compound & space group & system & method & remark & result \\
\hline
quartz (silica) & P3$_{2}$21 & defect pair of a C-on-O substitution and an O-site vacancy, overall spin moment 1 μB when the defect charge is -1, 0 μB when it is -2 & DD-r2SCAN & such values missed their lab check & relaxation energy in charge state -1, from the equilibrium geometry of charge state -2 1.60 eV; S (q = -1, from the q = -2 geometry) 30; effective vibrational energy ħΩ of the charge -1 state along the -1/-2 configuration coordinate 47 meV; relaxation energy in charge state -2, from the equilibrium geometry of charge state -1 1.60 eV; S (q = -2, from the q = -1 geometry) 29; effective vibrational energy ħΩ of the charge -2 state along the -1/-2 configuration coordinate 49 meV \\
amorphous indium-zinc oxide (1:3 In:Zn) & - & O atom (bonded to 1 In and 3 Zn; 3.04 Å from the defect) at interstitial H (charge -1; as H on metal; nearest metals Zn at 1.6 Å, Zn at 1.7 Å, Zn at 2.7 Å, In at 2.9 Å and Zn at 3.2 Å) & LAK on r2SCAN geometries & such values missed their lab check; a learned potential made the glass; usually not the lowest form at this charge; includes a lasting rearrangement of the glass & ¹⁷O quadrupole coupling C_Q (eQV_zz/h) -2.60 MHz \\
gaseous InCl(OtBu) & - & name: (tert-butoxo)chloroindium & G0W0@ωB97X-D3(BJ)//ωB97X-D3(BJ) & not checked against measurements & ionization energy of occupied level 7, counted from the highest, degenerate levels grouped 12.6 eV; ionization energy of occupied level 8, counted from the highest, degenerate levels grouped 12.7 eV; ionization energy of occupied level 9, counted from the highest, degenerate levels grouped 13.4 eV; ionization energy of occupied level 10, counted from the highest, degenerate levels grouped 13.8 eV; ionization energy of occupied level 11, counted from the highest, degenerate levels grouped 14.3 eV; ionization energy of occupied level 12, counted from the highest, degenerate levels grouped 15.6 eV \\
w-aluminum nitride & - & defect pair of a Mg-on-Al substitution and an Al-site vacancy, charge -1, spin 3/2, about Cs symmetry, nucleus: Mg with 4 N at 2.00 to 2.03 Å, part of the defect, 2.02 Å from the atom with the most spin & DFT-HSE06 & the sign means little, as η is near 1 & ²⁵Mg NQCC -3.81 MHz; η 0.91 \\
amorphous indium-gallium oxide (1:2 In:Ga) & - & Ga atom (with a share of the trapped electrons; neighbours O at 1.88, 1.99, 2.03 and 2.08 Å; nearest metal In at 2.74 Å; 1.72 Å from the defect) at an O vacancy (charge 0; the missing O was bonded to 1 In and 2 Ga; nearest metals In at 1.6 Å, Ga at 1.7 Å, Ga at 2.4 Å, Ga at 3.2 Å and Ga at 3.7 Å) & LAK ΔSCF on r2SCAN geometries & not checked against measurements; a learned potential made the glass & ΔE$_{B}$(Ga 2p) with respect to the pristine-film Ga average -0.19 eV \\
the gas-phase abstraction Zn(CH3)2 + O → Zn(CH2)(CH3) + OH & - & - & transition-state theory with Eckart tunneling on CCSD(T)//ωB97X-D3(BJ) & this method's rates of abstraction were about tenfold off measurements; in ωB97M-V at 300 °C it's limited by collisions, so only an upper bound; overstated, as the saddle lies below the reactants; the pair may be trapped as a complex; its basis overbinds saddles with such heavy atoms, so the barrier is probably too low & log₁₀[k$_{∞}$(100 °C)/(cm³ molec⁻¹ s⁻¹)] -9.2; log₁₀[k$_{∞}$(200 °C)/(cm³ molec⁻¹ s⁻¹)] -9.2; log₁₀[k$_{∞}$(300 °C)/(cm³ molec⁻¹ s⁻¹)] -9.1; log₁₀[k$_{∞}$(400 °C)/(cm³ molec⁻¹ s⁻¹)] -9.1 \\
amorphous indium-zinc oxide (5:1 In:Zn) & - & O atom (bonded to 4 In; 3.77 Å from the defect) at interstitial H (charge -1; as H on metal; nearest metals In at 1.7 Å, In at 2.5 Å, In at 3.1 Å, In at 3.3 Å and In at 3.4 Å) & DFT-r2SCAN & such values missed their lab check; a learned potential made the glass; usually not the lowest form at this charge; includes a lasting rearrangement of the glass & ¹⁷O quadrupole coupling C_Q (eQV_zz/h) 1.81 MHz; quadrupole asymmetry parameter η 0.75 \\
hafnium carbide & Fm$\bar{3}$m & Ga diffusion via vacancies, Hf-site substitutional–vacancy pair, vacancy also on the Hf site & DFT-r2SCAN & not checked against measurements; a lower resting form isn't counted; a lower path may be missing; activation energies built on it missed their lab check & E$_{m}$ (3D) 4.66 eV; maximum saddle-point energy of the dopant-moving jumps, with the lowest dopant–vacancy pair as zero 2.27 eV \\
CuAu-ordered AlGaAs$_{2}$ & P$\bar{4}$m2 & Ni-on-Ga substitution, ordered phase of the alloy & DD-RSH-CAM & may be too deep; less sure for a partly filled d or f shell; this method missed its lab check & (0/1-) CTL above the VBM 0.29 eV; (0/1-) CTL below the CBM 1.72 eV \\
Ru impurity at the coincidence interface of (111)-oriented Cu and (110)-oriented W & - & most compressed Cu site, 1.11 nm² per solute atom, 10:8 surface-cell supercell match, 5.3° in-plane twist, strain of -0.3% and -2.3% applied to W & DFT-r2SCAN & not checked against measurements; an idealized interface, with no sites tried inside the W & energy change on moving the solute from a substitutional site in bulk Cu to the segregation site 0.02 eV \\
second TS in the cleavage of the Si-N bond of Si(NHSiH$_{3}$)$_{2}$F-NHSiH$_{3}$ by HF with H$_{3}$O⁺ in water (cluster model of Si₃N₄) & - & 3 further explicit waters, etchant at 1 mol/L, its parts already together, associative path; at this point: H transfer & ωB97M-V/SMD//B3LYP-D4 & - & Si-N WBO (bond to leaving group) 0.54; q$_{IAO}$(leaving N) -0.95 e \\
hafnium diboride & P6/mmm & Rh-on-Hf substitution & PBEsol on r2SCAN geometries & not checked against measurements; may not be converged with the cell's size & solution energy of Rh relative to bulk Rh and bulk Hf 4.87 eV \\
amorphous phase of InGaZnO$_{4}$ (270 K/ps quench) & - & O atom (neighbours Ga at 1.84 Å (which has 4 O), In at 2.12 Å (4 O), In at 2.16 Å (5 O)), pristine structure from quench run 7, 1 eV line broadening, absolute energy scale set by the measured peak of ZnO & LAK with a full core hole on r2SCAN geometries & such values missed their lab check; a learned potential made the glass & O K-edge XAS peak position (5th of 5 peaks) 546.4 eV \\
gas-phase oxidative addition Mo(EtCp)2 + HCl → MoH(EtCp)2Cl & - & - & ωB97M-V//ωB97X-D3(BJ) & - & Eckart tunnelling correction κ (triplet path, highest transition state, 100 °C) 1.2; Eckart tunnelling correction κ (triplet path, highest transition state, 200 °C) 1.1; Eckart tunnelling correction κ (triplet path, highest transition state, 300 °C) 1.1; Eckart tunnelling correction κ (triplet path, highest transition state, 400 °C) 1.1 \\
wurtzite gallium nitride & - & defect pair of a P-on-N substitution and a Ga-site vacancy, overall spin moment 1 μB when the defect charge is -2, 0 μB when it is -3 & DFT-r2SCAN & the same atoms are lower as another defect; one charge would lose its carrier to a band; this method missed its lab check & (2-/3-) CTL above the VBM 2.44 eV; (2-/3-) CTL below the CBM -0.07 eV \\
clean InAs(110) & - & reaction Bi(CH3)3(g) → Bi(CH3)2* + CH3* (dissociative adsorption; Bi(CH3)2 goes to the As atom and CH3 to the In atom) at two bonded surface atoms (bare In and bare As), 1.57 nm² cell & r2SCAN+rVV10 & this method missed its lab check on barriers; a higher saddle may lie on the way; a lower path may exist & E$_{a}$ (relative to the adsorbed state) 1.38 eV; E$_{TS}$ − E(separated reactants) 0.54 eV; reverse activation energy 1.75 eV; energetic span of the reaction path (largest rise from any state to a later one) 1.38 eV \\
Ni substituting for Ti at the coincidence interface of C54 TiSi$_{2}$(001) with Si-terminated 3C-SiC(111) & - & a single solute atom per 0.59 nm², 3:7 in-plane cell ratio, misoriented by 10.7°, SiC strained 1.6%/1%, shortest axis taken as a and longest as c & RPBE & the same calculation in r2SCAN missed its lab check; an idealized interface, with no sites tried inside the SiC & Rice-Wang change in work of separation per solute atom, solute on the TiSi$_{2}$ fracture surface (negative if embrittling) -0.40 eV \\
bare Ti(0001) surface & - & ordered monolayer of the carboxylic acid C11H5F17O2 (R-COOH → RCOO* + ½ H2, R = 1H,1H,2H,2H-perfluorodecyl), 3.37 molecules per square nanometre, with 1 in the computational cell & rev-vdW-DF2 & this kind of calculation missed its lab check; r2SCAN+rVV10's magnetism here may be an artefact; such changes were mostly too negative; a carboxylate has bent over, and binds through its carbon too; without spin, though the layer may be magnetic & Φ$_{coated}$ − Φ$_{uncoated}$ 0.30 eV \\
HfZrO4 & Pc & Mg on Hf's site next to a vacancy of O, polar orthorhombic phase, Hf and Zr in alternate (001) planes, charge -1, spin 1/2, on the O site with 2 Hf and 1 Zr at a mean 2.11 Å, about C1 symmetry, nucleus: Hf with 6 O at 2.01 to 2.23 Å, 3.58 Å from the atom with the most spin & DD-PBE0 on HSE06 geometries & the isotropic part lacks core polarization & ¹⁷⁷Hf isotropic hyperfine parameter a$_{iso}$ 80.9 MHz; dipolar ¹⁷⁷Hf hyperfine coupling constant T (A∥ = a$_{iso}$ + 2T) 9.45 MHz \\
the gas-phase oxidative addition Pt(CH3)2(CO) + H2O → PtH(CH3)2(OH)(CO) & - & - & ωB97M-V//ωB97X-D3(BJ) & this method missed its lab check on transition metals' reaction enthalpies; a species has a lower, rearranged form & enthalpy change of the reaction at 298 K 46.7 kJ mol⁻¹; reaction free energy ΔG at 100 °C and 1 bar 103.5 kJ mol⁻¹; reaction free energy ΔG at 200 °C and 1 bar 118.6 kJ mol⁻¹; reaction free energy ΔG at 300 °C and 1 bar 133.7 kJ mol⁻¹; reaction free energy ΔG at 400 °C and 1 bar 148.5 kJ mol⁻¹ \\
hydroxylated hexagonal La2O3(0001), with 10.0 OH per nm² & - & etch step *La + *OH + HCl(g) → *La-Cl + H2O(g) (HCl turning OH into H2O), simulation cell of 1.20 nm² & RPBE//r2SCAN+rVV10 & not checked against measurements; the surface has many forms, and lower ones may exist; the surface is metastable, as it has a lower form & ΔE (separated reactants → separated products) -0.98 eV; energy change on forming the adsorbed products from the separated reactants -0.94 eV \\
amorphous Si2N2O with 1.7 NH2, 3.4 OH and 3.4 NH per nm² & - & etch step (*NH)(*O)SiF2 + HF(g) → (*NH)SiF3 + *OH (HF breaking the Si-O back bond; once the site has reacted with 1 HF), at the Si that starts bonded to F at 1.58, F at 1.60, O at 1.62 and N at 1.68 Å, whose 1.62 Å bond breaks, 1.18 nm² cell & HSE06-D3(BJ)//r2SCAN+rVV10 & not checked against measurements; one patch of a glass that a learned potential made; one site of one small amorphous model; the surface is metastable, as it has a lower form & pre-reaction adsorption energy (negative = favorable) -0.96 eV; reaction energy from separated reactants to product at the most favorable site found -0.67 eV \\
amorphous indium-zinc oxide (1:5 In:Zn) & - & In atom (bonded to 4 O and 1 H; to 5 O without the defect; 1.91 Å from the defect) at an O vacancy holding one H (charge +1; as H on metal; the missing O was bonded to 1 In and 3 Zn; nearest metals In at 2.0 Å, Zn at 2.1 Å, Zn at 2.3 Å, Zn at 3.1 Å and Zn at 3.2 Å) & HSE06 on r2SCAN geometries & such values missed their lab check, which had only other elements; a learned potential made the glass & C_Q (e²qQ/h) of ¹¹⁵In -203 MHz \\
amorphous Ga-Zn oxide (Ga:Zn = 1:1) & - & Ga atom (bonded to 4 O; 3.52 Å from the defect) at interstitial H (charge -1; as a hydroxyl; nearest metals Ga at 2.4 Å, Ga at 2.6 Å, Zn at 2.7 Å, Ga at 2.8 Å and Ga at 2.8 Å) & LAK on r2SCAN geometries & such values missed their lab check; a learned potential made the glass; metals trap two of the electrons & quadrupole interaction constant C_Q of the ⁷¹Ga nucleus 11.9 MHz \\